Formula  Symmetry  Theory  Calculated E_g [eV]
LiS8  P-1  HISS  0.00